- am-InGaZnO<sub>4</sub>, O atom (bonded to 2 In, 1 Ga and 1 Zn; 2.90 Å from the defect) at an O vacancy (charge +2; the missing O was bonded to 2 Ga and 1 Zn; nearest metals Zn at 1.9 Å, Ga at 2.1 Å, Ga at 2.7 Å, In at 3.6 Å and Ga at 3.8 Å): r²SCAN (remark: not checked against measurements; a learned potential made the glass; includes a lasting rearrangement of the glass; without the cell's charged background, about 0.2 eV higher per unit of positive charge; with the core hole its sign may differ) initial-state O 1s binding-energy shift (relative to its element's mean in the defect-free film) 0.07 eV, initial-state O 1s binding-energy shift (relative to the same atom without the defect) -0.17 eV